Calculated properties

| crystal | case | theory | remark | result |
|---|---|---|---|---|
| amorphous 4:1:1 indium-gallium-zinc oxide | In atom (bonded to 5 O; 3.44 Å from the defect) at an O vacancy holding one H (charge -1; as H on metal; the missing O was bonded to 2 In and 1 Ga; nearest metals In at 1.7 Å, In at 1.8 Å, In at 2.1 Å, In at 3.0 Å and In at 3.6 Å) | LAK on r2SCAN geometries | such values missed their lab check, which had only other elements; a learned potential made the glass; it may ionize in a larger cell; metals trap two of the electrons, and in HSE06 such forms are almost never as stable as charge +1 | C_Q (e²qQ/h) of ¹¹⁵In 267 MHz |
| amorphous phase of InGaZnO₄ (3 K/ps quench) | In atom (bonded to 6 O at 2.10 to 2.52 Å), quenched, defect-free, sample ID 4 | r2SCAN with semicore states | such values missed their lab check, which had only other elements; a learned potential made the glass | C_Q (e²qQ/h) of ¹¹⁵In 242 MHz |
| amorphous 1:1:2 indium-gallium-zinc oxide | In atom (bonded to 5 O; 3.77 Å from the defect) at an O vacancy holding one H (charge -1; as H on metal; the missing O was bonded to 3 In and 1 Zn; nearest metals Zn at 1.9 Å, In at 2.2 Å, In at 2.6 Å, In at 3.1 Å and Zn at 3.7 Å) | r²SCAN | such values missed their lab check, which had only other elements; a learned potential made the glass; metals trap two of the electrons, and in HSE06 such forms are almost never as stable as charge +1; includes a lasting rearrangement of the glass | C_Q (e²qQ/h) of ¹¹⁵In 256 MHz; asymmetry ηQ of the quadrupole coupling tensor 0.08 |
| amorphous In-Ga-Zn oxide (In:Ga:Zn = 2:1:1) | In atom (bonded to 6 O at 2.09 to 2.32 Å), defect-free, quenched sample 6 | LAK on r2SCAN geometries | such values missed their lab check, which had only other elements; a learned potential made the glass | C_Q (e²qQ/h) of ¹¹⁵In 239 MHz |
| amorphous 10:1:1 indium-gallium-zinc oxide | In atom (bonded to 5 O; to 6 O without the defect; 2.36 Å from the defect) at an O vacancy (charge +2; the missing O was bonded to 3 In and 1 Zn; nearest metals Zn at 2.3 Å, In at 2.3 Å, In at 2.4 Å, In at 2.7 Å and Zn at 3.1 Å) | r²SCAN | such values missed their lab check, which had only other elements; a learned potential made the glass | C_Q (e²qQ/h) of ¹¹⁵In 360 MHz; asymmetry ηQ of the quadrupole coupling tensor 0.89 |
| In-Ga-O in the amorphous phase (In:Ga at. ratio 3:1) | In atom (bonded to 6 O; 3.47 Å from the defect) at interstitial H (charge +1; as a hydroxyl; nearest metals Ga at 2.4 Å, In at 2.5 Å, Ga at 2.5 Å, In at 2.5 Å and In at 2.6 Å) | r²SCAN | such values missed their lab check, which had only other elements; a learned potential made the glass; the structure isn't a minimum in HSE06 | C_Q (e²qQ/h) of ¹¹⁵In -155 MHz; asymmetry ηQ of the quadrupole coupling tensor 0.43 |
| amorphous 4:2:3 indium-gallium-zinc oxide | In atom (bonded to 6 O at 2.10 to 2.39 Å), quenched, defect-free, sample ID 4 | r2SCAN with semicore states | such values missed their lab check, which had only other elements; a learned potential made the glass | C_Q (e²qQ/h) of ¹¹⁵In -163 MHz |
| In-Zn-O in the amorphous phase (In:Zn at. ratio 1:1) | In atom (bonded to 5 O at 2.01 to 2.38 Å), quenched, defect-free, sample ID 2 | r²SCAN | such values missed their lab check, which had only other elements; a learned potential made the glass | C_Q (e²qQ/h) of ¹¹⁵In -384 MHz; asymmetry ηQ of the quadrupole coupling tensor 0.18 |